DFT results

r²SCAN gives Ta3Nb2Pt (Cmmm) a density of states within about 0.4 eV of the Fermi level of 0.759 states/eV per atom. HSE06 predicts that a bismuth-for-strontium substitution (BiSr) in hexagonal LiSrP (P-6m2, hexagonal) (substituted fraction x = 1/8) has a calculated widest gap near the Fermi level of 0.455 eV and a calculated gap between filled and empty levels of 0.000 eV. r²SCAN gives Y2ScInN4 (Pmm2) a lattice constant a of 3.352 Å, a lattice constant b of 4.794 Å and a lattice constant c of 6.646 Å. r²SCAN predicts that Rb4Al3InGa2 (Imm2) has a volume of 32.0 Å³ per atom. r²SCAN gives a neutral missing titanium atom (VTi) in monoclinic MgLu₂TiO₆ (P2₁/c, monoclinic) (relative to the pure elements, supercell of 40 atoms) a defect formation energy of 15.95 eV. r²SCAN predicts that the (001) surface of cubic cobalt phosphoselenide (CoPSe) (P2₁3, cubic) (11.0 Å thick) has an electron affinity of 4.88 eV. r²SCAN predicts that rhombohedral Pd₃Ge₄(11-20) surface (R-3m, rhombohedral) (3.9 Å thick) has a surface energy of 0.92 J/m². DD-r²SCANH predicts that neutral selenium on the lead site (SePb) in orthorhombic PbCd₃SSe₃ (Pmm2, orthorhombic) (32-atom simulation cell) has a calculated widest gap near the Fermi level of 2.190 eV and a calculated gap between filled and empty levels of 2.190 eV.